First-principles data

A sheet of Sn2SeTe (-1.2% biaxial strain in its plane) was studied in DFT (PBEsol), where its CBM depth below vacuum equals 3.58 eV.
Within GFN1-xTB (tight binding), CrNb6 [C2/m] is found to have a volume per atom of 17.5 Å3/atom.
Within rev-vdW-DF2, TiZrSSe3 [Pm] (+1% strain applied along the [001] axis) is found to have a DOS within ~0.2 eV of E_F of 0.176 states/eV per atom, a total energy per atom referenced to zero strain of 0.687 meV per atom and a σ_uniaxial (tensile > 0) of 1.024 GPa.
Within HSE06+D3, Sn3CdMg2O6 [Cm] (shear strain of +2.25% between the [100] and [010] directions) is found to have a calculated VBM–CBM gap of 2.49 eV.
Zr2Ag5 [I4/mmm] was studied in DFT (PBEsol), where its theoretical density equals 9.407 g/cm^3, its average distance from each atom to its closest neighbor equals 2.883 Å, its a equals 3.003 Å and its average nearest-neighbor distance at the 12-coordinate Zr site equals 3.048 Å.
Within SCAN+rVV10, MoTi2SiGe5 [C2] is found to have a DOS within ~0.2 eV of E_F of 0.303 states/eV per atom.
Within r2SCAN+D3(BJ), C14H14Cl2N2OZn [P-1] (at a pressure of 3 GPa) (remark: doubtful) is found to have an electron effective mass of 5.77 m₀.
scheelite-type WBaO4 [I4_1/a] (shear strain of +4.5% between the [001] and [110] directions) was studied in mBEEF (remark: doubtful), where its electron effective mass equals 3.03 m₀.
Within DFT (PBEsol), Rh8Cu [I4/mmm] (on the lattice of Co8Cu) is found to have an average distance from each atom to its closest neighbor of 2.440 Å and an average nearest-neighbor distance at the 12-coordinate Rh site of 2.459 Å.
Sn2Si2CGe3 [Cmm2] was studied in hybrid DFT (HSE06), where its calculated VBM–CBM gap equals 0.00 eV.
Cu7PtAu [Imm2] (+0.8% biaxial strain in the (100) plane) was studied in PET-MAD-S 1.6 (machine-learned potential), where its volume per atom equals 12.9 Å3/atom.
orthorhombic HgO (-1.6% strain applied along the [010] axis) was studied in r2SCAN+D3(BJ), where its harmonic average of the effective mass of holes over crystal directions equals 1.242 m₀, its median photon energy of the optical transitions equals 5.697 eV, its total energy per atom referenced to zero strain equals 0.835 meV per atom and its σ_uniaxial (tensile > 0) equals -0.832 GPa.
Within GFN1-xTB (tight binding), Ag4Cl2IBr [C2] is found to have a calculated VBM–CBM gap of 2.66 eV.
Within PET-OMAD-S (machine-learned potential), Cd2LaRh [Cmcm] (+2% uniaxial strain along [010]) (remark: doubtful: it relaxed to a cell whose proportions differ from the given one's by over 8%) is found to have a total energy per atom referenced to zero strain of 2.230 meV per atom and a σ_uniaxial (tensile > 0) of 1.472 GPa.
Within mBEEF, Zn2GeSiAs4 [I-42m] is found to have a calculated VBM–CBM gap of 0.18 eV.
Gd2CoAl4Si2 [I4/mmm] was studied in PET-OMat-S (machine-learned potential), where its volume per atom equals 18.3 Å3/atom.